PbBi2Te4 [C2/c]
functional: r2SCAN+rVV10
net moment: 0.00 μB/atom

cubic Ti2MoZn [Fm-3m, No. 225]
functional: r2SCAN
net moment: 0.00 μB/atom

rhombohedral GeTe [R-3m, No. 166]
functional: r2SCAN
net moment: 0.00 μB/atom

L-SbOF
functional: r2SCAN
net moment: 0.00 μB/atom

o-MgB12C2
functional: r2SCAN
net moment: 0.00 μB/atom

In2SnSe3 [P-3m1]
functional: r2SCAN
net moment: 0.00 μB/atom

MgPtIn [F-43m]
functional: r2SCAN
net moment: 0.00 μB/atom

tetragonal WMoO4 [I41md, No. 109]
functional: r2SCAN+U
net moment: 0.67 μB/atom